DFT results

formula & space group & case & method & result & experiment \\
\hline
KBa3(N3)Te3 & #10 & - & r2SCAN & density ρ 4.19 g cm⁻³; E_compound − E_competing phases 24 meV atom⁻¹; cohesive energy per atom 4.14 eV/atom & - \\
Rb3BaH5 & P-3m1 & - & r2SCAN & density ρ 3.03 g cm⁻³; E_compound − E_competing phases 13 meV atom⁻¹; cohesive energy per atom 2.14 eV/atom & - \\
LaPtSi2 & #63 & - & r2SCAN & density ρ 8.23 g cm⁻³; E_compound − E_competing phases -23 meV atom⁻¹; cohesive energy per atom 5.84 eV/atom; DOS at EF 0.33 per eV per atom & - \\
La3Mg3Ni2Ag & #189 & - & r2SCAN & density ρ 5.63 g cm⁻³; E_compound − E_competing phases 9 meV atom⁻¹; cohesive energy per atom 3.47 eV/atom; DOS at EF 0.74 per eV per atom & - \\
AlHF2 & #15 & - & r2SCAN & density ρ 2.68 g cm⁻³; E_compound − E_competing phases 31 meV atom⁻¹; cohesive energy per atom 4.49 eV/atom & - \\
Ca3Ni5In & #74 & - & PBE & density ρ 5.68 g cm⁻³; E_compound − E_competing phases 33 meV atom⁻¹; cohesive energy per atom 3.75 eV/atom; DOS at EF 0.51 per eV per atom & - \\
Sr3Cu2As2F2 & #166 & - & r2SCAN & density ρ 5.22 g cm⁻³; E_compound − E_competing phases 36 meV atom⁻¹; cohesive energy per atom 4.30 eV/atom & - \\
Ac3Al3O9H & #1 & no spin & r2SCAN & density ρ 8.48 g cm⁻³; cohesive energy per atom 6.20 eV/atom; DOS at EF 0.097 per eV per atom & - \\
Bi2Mn12O25 & #87 & - & r2SCAN+U & density ρ 5.81 g cm⁻³; E_compound − E_competing phases 4 meV atom⁻¹; DOS at EF 0.07 per eV per atom & - \\
half-Heusler TaIrGe & - & - & r2SCAN+rVV10 & density ρ 13.93 g cm⁻³; E_compound − E_competing phases -156 meV atom⁻¹; cohesive energy per atom 7.35 eV/atom & - \\
Ni3Pd2Sb6 & #156 & - & r2SCAN & density ρ 8.56 g cm⁻³; cohesive energy per atom 3.67 eV/atom; DOS at EF 0.402 per eV per atom & - \\
CsYO2 & #194 & - & r2SCAN+rVV10 & density ρ 5.79 g cm⁻³; E_compound − E_competing phases -61 meV atom⁻¹; cohesive energy per atom 5.68 eV/atom & - \\
WMnB & Pnma & - & r2SCAN & density ρ 12.99 g cm⁻³; E_compound − E_competing phases 4 meV atom⁻¹; cohesive energy per atom 6.15 eV/atom; DOS at EF 0.30 per eV per atom & - \\
ZnSO4 & #63 & - & r2SCAN+rVV10 & density ρ 4.11 g cm⁻³; E_compound − E_competing phases -65 meV atom⁻¹; cohesive energy per atom 4.31 eV/atom & ZnSO4 (Pnma): cohesive energy = 2389 kJ/mol (atomisation enthalpy at 298 K); ZnSO4 (orthorhombic, Pnma): density = 3.8 g/cm³ (298 K) \\
Cs2SnO2 & #11 & - & vdW-DF-cx & density ρ 4.97 g cm⁻³; E_compound − E_competing phases 26 meV atom⁻¹ & - \\
BaSn & Cmcm & - & PBE & density ρ 5.28 g cm⁻³; cohesive energy per atom 3.24 eV/atom; DOS at EF 0.35 per eV per atom & - \\